Computed values

Formula & Case & Functional & Remark & Enthalpy at 298 K relative to the separated reactants [kJ/mol] \\
\hline
reactant-side complex (gas-phase insertion, MoCl$_{5}$ + SiH$_{2}$ → Mo(SiH$_{2}$Cl)Cl$_{4}$) & doublet & PBE0-D3(BJ)//ωB97X-D3(BJ) & not checked against measurements & -146.0 \\
reactant adduct in the vapor-phase ligand-exchange step IrF$_{6}$ + Zn(C$_{2}$H$_{5}$)$_{2}$ → Ir(C$_{2}$H$_{5}$)F$_{5}$ + Zn(C$_{2}$H$_{5}$)F & quartet & r²SCAN-D4//ωB97X-D3(BJ) & not checked against measurements; strong spin-orbit coupling is left out & -184.8 \\